Relaxed structures from a DFT study of the etch step CH3Cl(g) → CH3 (on 3 W) + Cl (on 3 W) (CH3Cl breaking its C-Cl bond) on bare WC(0001), ending in W

They can include metastable forms and reference structures, such as a clean host or a free molecule. Learned potentials proposed many of the starting structures, and made any amorphous part.

A slab (C37ClH3W48), relaxed in r2SCAN+rVV10 with the first 36 atoms held:
89
Lattice="10.0706 0 0 -5.0353 8.7213 0 0 0 25" pbc="T T F"
W 0 0 6
W 5.035 0 6
W 2.518 1.454 6
W 7.553 1.454 6
W 0 2.907 6
W 5.035 2.907 6
W -2.518 4.361 6
W 2.518 4.361 6
W 0 5.814 6
W 5.035 5.814 6
W -2.518 7.268 6
W 2.518 7.268 6
C 1.679 0 7.416
C 6.714 0 7.416
C -0.839 1.454 7.416
C 4.196 1.454 7.416
C 1.679 2.907 7.416
C 6.714 2.907 7.416
C -0.839 4.361 7.416
C 4.196 4.361 7.416
C -3.357 5.814 7.416
C 1.679 5.814 7.416
C -0.839 7.268 7.416
C 4.196 7.268 7.416
W 0 0 8.833
W 5.035 0 8.833
W 2.518 1.454 8.833
W 7.553 1.454 8.833
W 0 2.907 8.833
W 5.035 2.907 8.833
W -2.518 4.361 8.833
W 2.518 4.361 8.833
W 0 5.814 8.833
W 5.035 5.814 8.833
W -2.518 7.268 8.833
W 2.518 7.268 8.833
C 1.679 0 10.254
C 6.714 0.001 10.253
C -0.838 1.454 10.254
C 4.195 1.454 10.253
C 1.676 2.907 10.255
C 6.713 2.909 10.254
C -0.839 4.36 10.256
C 4.196 4.361 10.254
C -3.356 5.812 10.255
C 1.679 5.814 10.252
C -0.84 7.268 10.252
C 4.197 7.267 10.253
W 0.001 -0.001 11.669
W 5.034 0.002 11.666
W 2.516 1.453 11.669
W 7.555 1.456 11.666
W -0.001 2.906 11.674
W 5.034 2.908 11.669
W -2.518 4.359 11.674
W 2.516 4.36 11.669
W 0 5.814 11.668
W 5.036 5.812 11.669
W -2.518 7.266 11.669
W 2.52 7.267 11.666
C 6.714 0 13.096
C -0.837 1.452 13.11
C 4.191 1.456 13.103
C 1.667 2.907 13.109
C 6.711 2.908 13.11
C -0.837 4.365 13.112
C 4.195 4.36 13.104
C -3.351 5.804 13.109
C 1.682 5.816 13.098
C -0.84 7.272 13.098
C 4.201 7.264 13.103
C -3.357 8.72 13.104
W 7.536 1.424 14.439
W 0.015 5.84 14.447
W 5.033 0.005 14.454
W 2.512 1.456 14.459
W 0.005 2.911 14.489
W 5.028 2.899 14.457
W -2.517 4.367 14.489
W 2.521 4.368 14.457
W 5.04 5.81 14.459
W -2.513 7.274 14.457
W 2.523 7.268 14.454
W 5.032 8.711 14.457
Cl -1.217 3.71 16.662
H 7.737 1.652 17.335
C 8.141 2.485 17.906
H 7.374 3.035 18.441
H -1.089 2.192 18.528

A slab (C37ClH3W48), relaxed in r2SCAN+rVV10 with the first 36 atoms held:
89
Lattice="10.0706 0 0 -5.0353 8.7213 0 0 0 25" pbc="T T F"
W 0 0 6
W 5.035 0 6
W 2.518 1.454 6
W 7.553 1.454 6
W 0 2.907 6
W 5.035 2.907 6
W -2.518 4.361 6
W 2.518 4.361 6
W 0 5.814 6
W 5.035 5.814 6
W -2.518 7.268 6
W 2.518 7.268 6
C 1.679 0 7.416
C 6.714 0 7.416
C -0.839 1.454 7.416
C 4.196 1.454 7.416
C 1.679 2.907 7.416
C 6.714 2.907 7.416
C -0.839 4.361 7.416
C 4.196 4.361 7.416
C -3.357 5.814 7.416
C 1.679 5.814 7.416
C -0.839 7.268 7.416
C 4.196 7.268 7.416
W 0 0 8.833
W 5.035 0 8.833
W 2.518 1.454 8.833
W 7.553 1.454 8.833
W 0 2.907 8.833
W 5.035 2.907 8.833
W -2.518 4.361 8.833
W 2.518 4.361 8.833
W 0 5.814 8.833
W 5.035 5.814 8.833
W -2.518 7.268 8.833
W 2.518 7.268 8.833
C 1.677 0.001 10.252
C 6.716 -0.001 10.252
C -0.839 1.453 10.253
C 4.197 1.454 10.252
C 1.677 2.908 10.252
C 6.715 2.908 10.255
C -0.842 4.361 10.255
C 4.196 4.363 10.255
C 1.678 5.814 10.253
C 6.713 5.813 10.255
C -0.838 7.267 10.252
C 4.197 7.265 10.255
W 5.038 0 11.665
W 2.516 1.456 11.665
W 7.554 1.453 11.669
W -0.002 2.907 11.67
W 5.037 2.909 11.666
W 2.517 4.361 11.669
W 7.552 4.36 11.675
W -0.001 5.813 11.669
W 5.035 5.813 11.675
W -2.518 7.268 11.666
W 2.519 7.266 11.67
W 5.035 8.72 11.669
C 1.677 0.006 13.095
C -0.839 1.452 13.104
C 4.196 1.453 13.094
C 1.672 2.91 13.102
C 6.714 2.905 13.113
C -0.852 4.361 13.112
C 4.194 4.36 13.113
C -3.355 5.818 13.107
C 1.677 5.814 13.104
C -0.833 7.27 13.095
C 4.203 7.257 13.112
C 1.684 8.718 13.102
W 5.02 2.88 14.443
W -2.502 7.295 14.44
W 0.008 0.005 14.457
W 5.04 0.003 14.453
W 7.551 1.441 14.457
W 2.518 1.46 14.453
W -0.006 2.907 14.46
W -2.52 4.374 14.493
W 2.508 4.353 14.457
W 0 5.823 14.457
W 5.047 5.819 14.492
W 2.521 7.263 14.46
Cl 6.168 4.858 16.727
H -2.778 6.902 17.283
C -3.184 6.1 17.899
H -2.412 5.575 18.452
H 6.062 6.436 18.519

A slab (C37ClH3W48), relaxed in r2SCAN+rVV10 with the first 36 atoms held:
89
Lattice="10.0706 0 0 -5.0353 8.7213 0 0 0 25" pbc="T T F"
W 0 0 6
W 5.035 0 6
W 2.518 1.454 6
W 7.553 1.454 6
W 0 2.907 6
W 5.035 2.907 6
W -2.518 4.361 6
W 2.518 4.361 6
W 0 5.814 6
W 5.035 5.814 6
W -2.518 7.268 6
W 2.518 7.268 6
C 1.679 0 7.416
C 6.714 0 7.416
C -0.839 1.454 7.416
C 4.196 1.454 7.416
C 1.679 2.907 7.416
C 6.714 2.907 7.416
C -0.839 4.361 7.416
C 4.196 4.361 7.416
C -3.357 5.814 7.416
C 1.679 5.814 7.416
C -0.839 7.268 7.416
C 4.196 7.268 7.416
W 0 0 8.833
W 5.035 0 8.833
W 2.518 1.454 8.833
W 7.553 1.454 8.833
W 0 2.907 8.833
W 5.035 2.907 8.833
W -2.518 4.361 8.833
W 2.518 4.361 8.833
W 0 5.814 8.833
W 5.035 5.814 8.833
W -2.518 7.268 8.833
W 2.518 7.268 8.833
C 1.679 0 10.252
C 6.714 0 10.252
C -0.84 1.454 10.252
C 4.197 1.454 10.252
C 1.678 2.907 10.252
C 6.714 2.908 10.254
C -0.841 4.361 10.254
C 4.197 4.361 10.252
C -3.356 5.813 10.254
C 1.678 5.814 10.252
C -0.84 7.267 10.252
C 4.196 7.268 10.252
W 0 0 11.668
W 5.035 -0.001 11.668
W 2.518 1.454 11.668
W 7.553 1.455 11.67
W -0.002 2.908 11.67
W 5.037 2.908 11.67
W -2.518 4.361 11.673
W 2.518 4.361 11.668
W -0.002 5.813 11.67
W 5.037 5.813 11.67
W -2.517 7.266 11.67
W 2.517 7.268 11.668
C 1.679 0 13.101
C -0.84 1.455 13.1
C 4.197 1.453 13.101
C 1.68 2.908 13.101
C 6.719 2.918 13.111
C -0.851 4.361 13.111
C 4.198 4.36 13.102
C -3.353 5.807 13.115
C 1.678 5.814 13.101
C -0.84 7.266 13.102
C 4.196 7.267 13.101
C 1.677 8.72 13.1
W -0.001 0.003 14.457
W 7.548 1.444 14.453
W 2.517 1.454 14.46
W 0.011 2.906 14.453
W 5.029 2.897 14.454
W -2.515 4.356 14.516
W 2.521 4.361 14.456
W 0.013 5.815 14.454
W 5.027 5.824 14.454
W -2.522 7.28 14.454
W 2.518 7.269 14.46
W -0.002 8.718 14.456
Cl -2.649 4.591 17.092
H 7.701 2.299 17.614
H -0.818 3.199 17.654
C 8.205 3.204 17.945
H 8.074 3.382 19.008

A slab (C37ClH3W48), relaxed in r2SCAN+rVV10 with the first 36 atoms held:
89
Lattice="10.0706 0 0 -5.0353 8.7213 0 0 0 25" pbc="T T F"
W 0 0 6
W 5.035 0 6
W 2.518 1.454 6
W 7.553 1.454 6
W 0 2.907 6
W 5.035 2.907 6
W -2.518 4.361 6
W 2.518 4.361 6
W 0 5.814 6
W 5.035 5.814 6
W -2.518 7.268 6
W 2.518 7.268 6
C 1.679 0 7.416
C 6.714 0 7.416
C -0.839 1.454 7.416
C 4.196 1.454 7.416
C 1.679 2.907 7.416
C 6.714 2.907 7.416
C -0.839 4.361 7.416
C 4.196 4.361 7.416
C -3.357 5.814 7.416
C 1.679 5.814 7.416
C -0.839 7.268 7.416
C 4.196 7.268 7.416
W 0 0 8.833
W 5.035 0 8.833
W 2.518 1.454 8.833
W 7.553 1.454 8.833
W 0 2.907 8.833
W 5.035 2.907 8.833
W -2.518 4.361 8.833
W 2.518 4.361 8.833
W 0 5.814 8.833
W 5.035 5.814 8.833
W -2.518 7.268 8.833
W 2.518 7.268 8.833
C -0.838 1.453 10.255
C 4.196 1.454 10.255
C 1.679 2.909 10.255
C 6.715 2.909 10.256
C -0.841 4.362 10.257
C 4.196 4.362 10.257
C -3.358 5.814 10.265
C 1.677 5.815 10.26
C -0.84 7.267 10.257
C 4.197 7.266 10.256
C -3.355 8.719 10.256
C 1.679 8.72 10.255
W 5.036 -0.001 11.663
W 2.52 1.454 11.662
W 7.555 1.453 11.662
W 0.001 2.908 11.664
W 5.037 2.91 11.666
W -2.518 4.361 11.675
W 2.516 4.361 11.667
W -0.004 5.814 11.67
W 5.033 5.814 11.675
W -2.518 7.268 11.675
W 2.517 7.268 11.667
W -5.034 8.719 11.666
C 1.678 0.003 13.106
C 6.712 0.001 13.101
C -0.837 1.451 13.102
C 4.198 1.457 13.101
C 1.676 2.907 13.101
C 6.712 2.904 13.107
C -0.836 4.357 13.11
C 4.196 4.361 13.109
C -3.357 5.814 13.146
C 1.673 5.814 13.114
C -0.836 7.272 13.109
C 4.196 7.268 13.109
W 5.033 0.011 14.447
W 7.543 1.449 14.446
W 2.508 1.458 14.446
W -0.002 2.896 14.447
W -0.01 0.017 14.453
W 5.024 2.891 14.454
W -2.483 4.309 14.479
W 2.531 4.34 14.469
W 0.002 5.814 14.474
W 4.995 5.814 14.474
W -2.483 7.32 14.479
W 2.531 7.29 14.468
C 1.681 5.816 16.069
Cl 6.711 5.815 16.263
H 2.195 4.935 16.545
H 0.658 5.814 16.544
H 2.195 6.701 16.542
